* dried amorphous SiO2 surface with strained, exposed Si and a free OH density of 1.4 nm⁻², C atom (bonded to 3 H and Al; C-Al 1.94 Å) of intact adsorbed AlMe2(OiPr), surface coverage 0.69 nm⁻²: r2SCAN ΔSCF on r2SCAN+rVV10 geometries (remark: its lab check passed, but had no case like this; one small patch, and a learned potential made the glass; the surface is metastable, as it has a lower form; at best metastable, as a reacted form is lower) core-level C 1s binding energy (from the vacuum level of the adsorbate-free surface, calibrated to one measured line) 288.80 eV
* Ru(0001), with a quarter layer of O in hcp hollows (2×2), C atom (bonded to 3 H and C; one of 2 alike) of intact adsorbed acetone, coverage 0.99 per nm²: RPBE ΔSCF on r2SCAN+rVV10 geometries core-level C 1s binding energy (from the Fermi level, calibrated to one measured line) 284.95 eV
* (-111)-oriented monoclinic HfO2 after surface hydroxylation (2.3 × 10¹⁴ terminal and 2.3 × 10¹⁴ bridging OH groups/cm²), C atom (bonded to 3 H and C; 1.9 Å above the adsorbate-free surface's top heavy atom) of intact adsorbed ZnEt2, surface coverage 0.76 nm⁻²: PBEsol ΔSCF on r2SCAN+rVV10 geometries (remark: its lab check passed, but had no case like this) core-level C 1s binding energy (from the vacuum level of the adsorbate-free surface, calibrated to one measured line) 289.19 eV